Calculated properties

Task: estimate the DD-PBE0 on HSE06 geometries result for the Al–Ga complex (Al_Si–Ga_Si) in Si (charge -1, spin 1/2, about C3v symmetry, nucleus: Si with 4 Si at 2.35 to 2.36 Å, 5.83 Å from the atom with the most spin, mean of 3 alike).
Answer: Voronoi spin population of the atom 0.014 electrons